Computed values

reaction Ti(CH3)* + H* → Ti* + CH4* on Si/Ti-terminated C54-TiSi2(131) (axes a < b < c) | rev-vdW-DF2 (remark: the saddle is only one stage's, and another may be higher; DFT didn't follow the whole path) | Ti-C distance in the transition state (breaking bond): 2.11 Å | C-H distance in the transition state (forming bond): 1.58 Å | magnitude of the transition state's imaginary frequency (rigid slab): 1031 cm-1 | net Bader charge on the adsorbate in the transition state: 0.65 e | zero-point correction to the forward barrier: -0.02 eV
the reaction Ti(CH3)2* → Ti(CH3)* + CH3* on Si/Ti-terminated Ti5Si3(0001) | rev-vdW-DF2 (remark: the program warned about an electronic state) | Ti-C distance in the transition state (breaking bond): 2.73 Å | magnitude of the transition state's imaginary frequency (rigid slab): 59 cm-1 | net Bader charge on the adsorbate in the transition state: -0.08 e | zero-point correction to the forward barrier: -0.02 eV